DFT results

Crystal & Symmetry & Case & Method & Result \\
\hline
Ga3N2As & Imm2 & +2.25% shear strain between [100] and [010] & SevenNet-0 (machine-learned potential) & energy relative to the unstrained cell 0.509 meV/atom; shear stress 0.463 GPa \\
Hg4Se3S & P-43m & +2.4% biaxial strain in the (001) plane, other dimensions held & PBE+D3(BJ) & energy relative to the unstrained cell 9.939 meV/atom; mean in-plane stress, positive in tension 2.188 GPa \\